DFT results

[DFT (PBEsol)] α-Al2O3 [No. 167], point defect H_O, charge -2, 1 unpaired electron, H relaxed off the site, like an interstitial beside a vacancy: H–O distance for the 2nd nearest O atom among the neighbors of H and of its initial site = 2.20 Å, H–O stretching force constant for the 2nd nearest O atom among the neighbors of H and of its initial site = 2.9 eV/Å², hydrogen–oxygen separation (3rd closest O atom neighbouring H or its initial position) = 2.30 Å, H–O stretching force constant for the 3rd nearest O among the neighbors of H and of its initial site = 1.9 eV/Å², hydrogen–aluminum separation (3rd closest Al atom neighbouring H or its initial position) = 2.47 Å, H–Al stretching force constant for the 3rd nearest Al among the neighbors of H and of its initial site = 0.1 eV/Å²